Calculated properties

| crystal | symmetry | functional | remark | formation energy [eV/atom] |
|---|---|---|---|---|
| AgPd2Ti2 | P4/mbm | HSE06 hybrid DFT | doubtful: it includes the strain energy of another functional's geometry | -0.4 |
| NbTa4Te4 | I4/m | DFT-LDA | doubtful: it includes the strain energy of another functional's geometry | -0.2 |